At the PET-MAD-S 1.6+D3(BJ) (machine-learned potential) level, orthorhombic Zr4N4At3I in Fmm2 shows a formation energy per atom of -1.67 eV/atom. According to r²SCAN, a neutral oxygen vacancy (next to 2 Al and 1 V) in monoclinic AlVO4 (aluminium vanadate) in P2/c (supercell size: 24 atoms, reference: pure elements) has a ΔE_f of 3.92 eV. According to PBEsol, Ti4NiZn in P4/mmm has an atomic volume of 14.9 A^3/atom. According to vdW-DF2, hexagonal Y7Rh3 in P6_3mc has a density of states within about 0.4 eV of the Fermi energy of 1.090 states/eV per atom. At the optB86b-vdW level, orthorhombic ZrCuSn in Pnma (remark: doubtful: it includes the strain energy of another functional's geometry) shows a formation energy per atom of -0.43 eV/atom. At the PET-OMat-S (machine-learned potential) level, rhombohedral Sc4PdNi2Zn in R-3m shows a bulk modulus K of 98 GPa. According to HSE06, a (100) slab of tetragonal Pu2Ni2Sn in P4/mbm (t_film = 10.6 Å) (remark: not the ground state) has a density of states within about 0.2 eV of the Fermi energy of 0.384 states/eV per atom, a spin polarization near the Fermi level of 27.68 % and a largest local magnetic moment (spin contribution) of 4.880 μ_B. At the MACE-MPA-0 (machine-learned potential) level, monoclinic Ru3Co2Ni2 in Cm shows an atomic volume of 12.4 A^3/atom. According to BEEF-vdW, a silicon atom occupying a boron lattice site (site 2 of 2) in orthorhombic NiB4O7 in Cmcm (1-in-16 replacement) has a total spin moment m_s of the cell of 7 μ_B and a largest local magnetic moment (spin contribution) of 1.514 μ_B. According to r²SCAN, rhombohedral FeIr2Pd in R3m (remark: doubtful) has an atomic volume of 13.9 A^3/atom. According to HSE06, orthorhombic MgCdGa7 in Imm2 has a formation energy per atom of 0.02 eV/atom. According to OFR2, a ruthenium atom occupying a tungsten lattice site in 2H-tungsten disulphide (1-in-8 replacement) (remark: doubtful: the moment doesn't fit the electron count, so bands are partly filled on this k-mesh) has a total spin moment m_s of the cell of 1.25 μ_B and a largest local magnetic moment (spin contribution) of 0.489 μ_B.